r2SCAN meta-GGA gives interstitial Rh in α-Al2O3 (space group R-3c) (in its lowest form at each charge) (remark: not checked against measurements) a relaxation volume of the defect with charge +1, electron chemical potential at the VBM of 17.3 Å^3 and a relaxation volume at charge +1, Fermi level at the bottom of the conduction band of 25.2 Å^3.

HSE06 hybrid DFT predicts that a Mg atom occupying a Hf lattice site paired with a Ta atom occupying a Hf lattice site in monoclinic HfO2 (ground-state structure at each charge state q) (remark: not checked against measurements) has a relaxation volume of the defect with charge -2, electron chemical potential at the VBM of -0.2 Å^3 and a relaxation volume at charge -2, Fermi level at the bottom of the conduction band of -0.4 Å^3.

r2SCAN meta-GGA predicts that Ga on Si's site next to S on Si's site in diamond cubic Si (space group Fd-3m) (in its lowest form at each charge) has a relaxation volume of the defect with charge +1, electron chemical potential at the VBM of 2.6 Å^3, a relaxation volume at charge +1, Fermi level at the bottom of the conduction band of -0.2 Å^3, a biaxial strain coefficient of the formation energy ((001) plane, tensile strain positive) in charge state +1, Fermi energy at the valence-band maximum of -20 meV/%, a rate of change of the formation energy with uniaxial-stress tensile strain along [110], q = +1, Fermi energy at the valence band edge, lowest value over orientations of -12 meV/% and a maximum strain derivative of the defect formation energy over orientations, uniaxial tension along [110], charge state +1, Fermi level at the VBM of -7 meV/%.

r2SCAN meta-GGA gives a C atom occupying a Si lattice site paired with a Na interstitial defect in low quartz (SiO2) (ground-state structure at each charge state q) (remark: not checked against measurements) a relaxation volume of the defect with charge +1, electron chemical potential at the VBM of -16.6 Å^3, a relaxation volume at charge +1, Fermi level at the bottom of the conduction band of -1.7 Å^3, a biaxial strain coefficient of the formation energy ((001) plane, tensile strain positive) in charge state +1, Fermi energy at the valence-band maximum of 41 meV/%, a rate of change of the formation energy with uniaxial-stress tensile strain along [100], q = +1, Fermi energy at the valence band edge, lowest value over orientations of -21 meV/% and a maximum strain derivative of the defect formation energy over orientations, uniaxial tension along [100], charge state +1, Fermi level at the VBM of 69 meV/%.

HSE06 hybrid DFT gives a B atom occupying a Si lattice site paired with a vanadium atom occupying a Si lattice site in 4H-SiC (ground-state structure at each charge state q) (remark: not checked against measurements) a defect relaxation volume for q = 0 of -4.8 Å^3, a formation energy sensitivity to equibiaxial tensile strain in the (001) plane for the defect with charge 0, ∂E_form/∂ε of 110 meV/%, a minimum ∂E_form/∂ε over orientations, uniaxial tension along [100] with lateral relaxation, charge state 0 of 37 meV/% and a highest slope of formation energy vs. tensile strain among defect orientations, uniaxial stress along [100], charge 0 of 47 meV/%.